First-principles data

H-terminated Si(001)-(2×1) with rebonded SB steps, reaction H* + H* → H2(g) (recombinative desorption) at the two atoms of the upper terrace's last dimer (Si-H and Si-H), 4.73 nm² simulation cell by r2SCAN+rVV10 (remark: a bare dimer is flat rather than buckled in some state) → ZPE correction to the barrier -0.09 eV, zero-point energy correction to the reaction energy to the separated products -0.16 eV
OH-terminated SiO2(101) (α-cristobalite, single silanols, 4.9 OH nm⁻²), etch step (*O)3Hf(OH) + HCl(g) → (*O)3HfCl + H2O(g) (HCl replacing OH; Hf in place of the reacting Si atom), lateral cell size: 1.63 nm² by r2SCAN+rVV10 (remark: the saddle covers only a later part of the step) → zero-point correction to the activation barrier (from the start of the path) -0.02 eV, zero-point correction to the barrier measured from the separated reactants 0.16 eV
otherwise hydrogen-covered silicon (110) surface, reaction CH3* + H* → CH4(g) (recombinative desorption) at two bonded surface atoms (Ge-CH3 and Ge-H), 1.25 nm² simulation cell by r2SCAN+rVV10 → ZPE correction to the activation barrier, measured from the start of the path -0.10 eV, zero-point energy correction to the reaction energy to the separated products 0.01 eV